DFT results

Calculations on an O atom (neighbours Zn at 2.06 Å (which has 4 O), In at 2.13 Å (5 O), In at 2.13 Å (5 O), In at 2.19 Å (6 O)) in amorphous phase of In-Ga-Zn-O with 2:2:1 cation stoichiometry (no defects, quench #5, broadening = 1 eV, energy calibrated to expt. ZnO peak) with LAK with a full core hole on r2SCAN geometries (remark: such values missed their lab check; a learned potential made the glass) yield an onset energy of the oxygen K-edge NEXAFS spectrum at the 0.25 Mb level of 531.72 eV, an E_centroid (O K-edge XAS, 528–548 eV) of 538.20 eV, an O K-edge XAS peak position (1st of 2 peaks) of 533.2 eV and an O K-edge absorption peak energy (2nd of 2 peaks) of 536.3 eV. Calculations on an extra Ti atom in amorphous Ru50Ti50 (relaxed from the largest voids, mean over sites) with DFT-r2SCAN (remark: not checked against measurements; a learned potential made the glass) yield a solution energy relative to bulk Ti of -0.47 eV and an insertion energy at the transition state of the easiest hop, with respect to bulk Ti of 0.99 eV. With LAK on r2SCAN geometries, we obtain for an O atom (bonded to 4 In; to 3 In without the defect; 3.84 Å from the defect) at interstitial H (charge -1; as a hydroxyl; nearest metals Zn at 2.3 Å, In at 2.4 Å, In at 2.5 Å, In at 3.0 Å and In at 3.2 Å) in amorphous In-Ga-Zn oxide (In:Ga:Zn = 3:1:1) (remark: such values missed their lab check; a learned potential made the glass; it may ionize in a larger cell; metals trap two of the electrons, and in HSE06 such forms are almost never as stable as charge +1) a ¹⁷O QCC (C_Q) of 2.91 MHz. Calculations on the point defect Tiᵢ in luzonite Ga₃AlAs₄ (alloy with an ordered atomic arrangement) with DD-RSH-CAM (remark: a lower state may be missing; this method missed its lab check on levels) yield a zero-phonon line (ZPL) for electron capture at q = +2 of 1.11 eV, a relaxation energy for electron capture in charge state +2 of 0.14 eV, an average vibrational quantum for electron capture by a centre of charge +2 of 27 meV, a Huang–Rhys factor (lower bound) for electron capture in the +2 charge state of 5.0, a classical energy barrier to non-radiative electron capture by the defect in charge state +2 of 1.75 eV and a vertical emission energy for radiative electron capture by the +2 state of 0.97 eV. Calculations on the reactant complex for gas-phase abstraction from AlF₃ by GeH₃ to give AlF₂ and GeH₃F (doublet state) with PBE0-D3(BJ)//ωB97X-D3(BJ) (remark: not checked against measurements) yield a 298 K enthalpy referenced to the isolated reactants of -41.9 kJ mol⁻¹. Calculations on O3 adsorbed on Rh(211) precovered with 1.7 (Cp) per nm² (1.78 nm² cell) with rev-vdW-DF2 (remark: an adsorbed state may be short-lived; it may split as it lands; the search may have missed a lower arrangement of the layer) yield a shortest O–Rh bond length between adsorbate and surface of 1.92 Å and a d_max(O-O) within the adsorbate of 1.45 Å. Calculations on the (Hᵢ + Nb_{Hf}) complex in monoclinic HfO₂ (charge +1, spin 1/2, about C1 symmetry, nucleus: Hf with 7 O at 2.04 to 2.24 Å, 3.41 Å from the atom with the most spin) with PBEsol on HSE06 geometries (remark: hardly checked against measurements for such a metal; the isotropic part lacks core polarization) yield a ¹⁷⁷Hf Fermi contact hyperfine interaction of 9.85 MHz and a dipolar ¹⁷⁷Hf hyperfine coupling constant T (A∥ = a_iso + 2T) of 0.29 MHz. Calculations on Hf diffusion along the (101̄2)[12̄10] symmetric tilt grain boundary in hcp Ru with DFT-r2SCAN (remark: this method missed its lab check) yield a ΔE for moving the solute from its most stable bulk Ru site to the segregation site (negative = downhill) of -0.87 eV. Calculations on the reaction MoO2(acac)2* + H* → MoO2(acac)* + Hacac* on Mo(111) (Hacac: acetylacetone (enol), acac: acetylacetonate) with RPBE//rev-vdW-DF2 (remark: probably too high; only an estimate, as no saddle converged) yield an activation barrier with respect to the separately adsorbed reactants of 1.15 eV. With LAK on r2SCAN geometries, we obtain for a Zn atom (bonded to 4 O; 3.01 Å from the defect) at interstitial H (charge -1; as H on metal; nearest metals Zn at 1.6 Å, Zn at 1.7 Å, In at 2.9 Å, In at 2.9 Å and Zn at 3.0 Å) in amorphous phase of In-Ga-Zn-O with 1:1:4 cation stoichiometry (remark: such values missed their lab check; a learned potential made the glass; usually not the lowest form at this charge) a ⁶⁷Zn quadrupolar coupling constant C_Q of 15.6 MHz. With DFT-PBEsol, we obtain for diffusion of the Ni vacancy along the coincidence interface of Pnma NiSi(010) with Ta-terminated WC-type TaN(0001) (domain-matched at 5:19 surface unit cells, 7.4° twist, TaN carrying strains of 3.5% and -3%) (remark: the same calculation in r2SCAN missed its lab check; an idealized interface) a migration barrier along [100] of 1.61 eV, a migration barrier along [001̄] of 1.61 eV, a lowest activation energy for migration along the boundary minus that in the bulk of -0.40 eV and a migration barrier in the easiest direction minus the bulk's, plus the segregation energy of -1.44 eV. With rev-vdW-DF2, we obtain for an ordered monolayer of the carboxylic acid C8H8O2 (R-COOH → RCOO* + ½ H2, R = benzyl) on bare Au(111) substrate (3.92 molecules/nm², 2 per cell) (remark: this kind of calculation missed its lab check; without the herringbone reconstruction) a monolayer thickness (top atom of the uncoated surface to top atom of the molecules, excluding H) of 6.7 Å. With r2SCAN+rVV10, we obtain for monoclinic (P21/c) Hf0.5Zr0.5O2 with Ca on 3.12% of the cation sites and Ta on 6.25% of the cation sites (stress-free, one quasi-random Zr15Hf14Ta2CaO64 cell) (remark: not checked against measurements) a calculated band gap (counting any defect levels) of 4.1 eV. With B2GP-PLYP-D3(BJ)//ωB97X-D3(BJ), we obtain for the gas-phase ion-pair formation e⁻ + V(tBu)Cl3 → V(tBu)Cl2⁺ + Cl⁻ + e⁻ (remark: not checked against measurements; spin-contaminated) a thermodynamic threshold (T = 0 K) of 7.79 eV. Calculations on the gas-phase dissociative electron attachment e⁻ + YCl2(NiPr2) → YCl(NiPr2)⁻ (rearranged) + Cl with PBE0-D3(BJ)//ωB97X-D3(BJ) (remark: not checked against measurements) yield a thermodynamic threshold (T = 0 K) of 4.57 eV. Calculations on the (Mg_{Si} + As_{Si}) complex in 4H-SiC (4H polytype, charge 0, spin 1/2, on the quasi-cubic site of Si and the quasi-cubic site of Si, about C1 symmetry, nucleus: C with 4 Si at 1.88 to 1.90 Å, 2.87 Å from the atom with the most spin, the lower in isotropic coupling's size of 2 such) with DFT-HSE06 yield an isotropic ¹³C hyperfine coupling constant of 16.6 MHz, an anisotropic ¹³C HFC A_aniso (A∥ = A_iso + 2A_aniso) of 6.76 MHz, an integrated spin magnetization in the atom's Voronoi volume of 0.061 electrons, a PAW-sphere s spin population of the atom of 0.004 electrons and a p-orbital spin population in the atom's PAW sphere of 0.036 electrons. With LAK on r2SCAN geometries, we obtain for a Zn atom (bonded to 5 O at 1.97 to 2.33 Å) in amorphous phase of In-Ga-Zn-O with 2:1:3 cation stoichiometry (pristine structure from quench run 7) (remark: such values missed their lab check; a learned potential made the glass) a ⁶⁷Zn quadrupolar coupling constant C_Q of 6.4 MHz. Calculations on the (V_{O} + N_{O}) complex in cubic Sc₂O₃ [Ia3̄] (minimum-energy configuration at every charge state) with DFT-HSE06 (remark: the supercell may bias an open shell's anisotropy; not checked against measurements) yield a hydrostatic strain-induced shift in formation energy for charge state q = 0 at ΔV/V = -1.5% of 44 meV, a hydrostatic strain-induced shift in formation energy for charge state q = 0 at ΔV/V = +1.5% of -49 meV, a formation energy shift for q = 0 under -2% in-plane biaxial strain on (001), energetically preferred orientation of 31 meV, a formation energy shift for q = 0 under +2% in-plane biaxial strain on (001), energetically preferred orientation of -104 meV, an E_form(ε = -1%) − E_form(ε = 0), uniaxial σ ∥ [110], q = 0, lowest-energy orientation of -3 meV and an E_form(ε = +1%) − E_form(ε = 0), uniaxial σ ∥ [110], q = 0, lowest-energy orientation of -33 meV. Calculations on a Ga atom (bonded to 5 O; 3.42 Å from the defect) at interstitial H (charge +1; as a hydroxyl; nearest metals Ga at 2.3 Å, In at 2.6 Å, Ga at 2.8 Å, Ga at 2.8 Å and Ga at 2.9 Å) in amorphous phase of In-Ga-Zn-O with 1:2:1 cation stoichiometry with HSE06 on r2SCAN geometries (remark: such values missed their lab check; a learned potential made the glass) yield a ⁷¹Ga quadrupolar coupling constant C_Q of -15.8 MHz. Calculations on atomic H adsorbed on Si-terminated MnP-type RhSi(011) (axes b < a < c) precovered with 8.8 Cl per nm² (1.58 nm² cell) with rev-vdW-DF2 (remark: this method missed its lab check on clean surfaces) yield an energy of formation from H₂(g) of -0.35 eV and a change in adsorption energy relative to the clean surface (positive = weaker binding) of -0.06 eV. With DFT-r2SCAN, we obtain for an O atom (bonded to 4 Zn; 2.92 Å from the defect) at interstitial H (charge -1; as H on metal; nearest metals Zn at 1.7 Å, Zn at 2.0 Å, Zn at 2.4 Å, Zn at 2.5 Å and Zn at 2.9 Å) in amorphous Ga-Zn oxide (Ga:Zn = 1:5) (remark: such values missed their lab check; a learned potential made the glass; usually not the lowest form at this charge; the sign means little, as η is near 1) a ¹⁷O QCC (C_Q) of -2.29 MHz and a quadrupolar asymmetry parameter η_Q of 0.98. With DFT-HSE06, we obtain for a Ge monovacancy near the interface between SiO₂ and Ge(001) (4.9 Å into the Ge from interface 1, at a site bonded to 4 Ge) (remark: one site in one model; a nearby site is lower; a lower state of another sort isn't counted; not converged with the cell's size; this method missed its lab check) an effective Hubbard correlation energy U of the defect at charge -3 of 0.30 eV. With harmonic transition-state theory on optB88-vdW//rev-vdW-DF2, we obtain for the reaction Ru(Me-amd)2(CO)2* → Ru(Me-amd)(CO)2* + Me-amd* on Al/Ru-terminated RuAl(110) (Me-amd: N,N'-dimethylacetamidinate) (remark: the same calculation in rev-vdW-DF2 missed its lab check on barriers) a lg(k_fwd/s⁻¹) at 200 °C of 8.2, a lg(k_fwd/s⁻¹) at 300 °C of 9.1, a lg(k_fwd/s⁻¹) at 400 °C of 9.8, a log10 of the reverse rate coefficient in s⁻¹ per surface site at 300 °C, for unit coverages of the reacting species of 0.3 and a log10 of the reactive uptake coefficient per gas-surface collision at T = 300 °C of 0.0. Calculations on the (P_{In} + C_{P}) complex in InP (indium phosphide) (charge -1, atom: C with 1 P at 1.73 Å and 3 In at 2.32 Å, part of the defect) with r2SCAN ΔSCF (remark: such values missed their lab check; one k-point can split like atoms by about 0.3 eV) yield a C 1s BE shift referenced to the carbon-on-phosphorus defect with charge -1 of 0.44 eV, an initial-state term of ΔE_B(C 1s) (reference: C on the P site, defect charge -1) of 0.30 eV and a final-state screening term in ΔE_B(C 1s) relative to C_P(q = -1) of 0.14 eV.